Simulation summary

MACE-MPA-0 (machine-learned potential) predicts that Ta2MoMnRu2 [I4mm] (remark: doubtful: the cell and its end members may not have kept one structure) has a formation energy referenced to the P4/mmm phases of Ta3MnRu2 and Mo3MnRu2 of 27.83 meV/atom.